{"compound": "amorphous InGaZnO4 with a low mass density of 4.75 g cm⁻³", "system": "O atom (bonded to 2 In and 2 Zn; 3.93 Å from the defect) at an O vacancy (charge 0; the missing O was bonded to 3 In; nearest metals In at 1.8 Å, In at 1.9 Å, In at 2.3 Å, Ga at 3.2 Å and Zn at 3.6 Å)", "method": "r²SCAN", "remark": "such values missed their lab check; a learned potential made the glass", "oxygen-17 quadrupolar coupling C_Q [MHz]": 2.24, "asymmetry parameter of the nuclear quadrupole interaction": 0.46}